First-principles data

Q: What does DFT (r2SCAN) give for C on O's site next to N on O's site in alpha-Al2O3 (R-3c) (charge 0, C1 symmetry, atom: the defect's C, with 1 N and 4 Al as neighbours)?
A: The largest principal self-force constant with all other atoms frozen is 32.7 eV/Å², the middle eigenvalue of the on-site force-constant matrix with all other atoms held fixed is 18.8 eV/Å² and the on-site IFC (softest axis, other atoms fixed) is 13.5 eV/Å².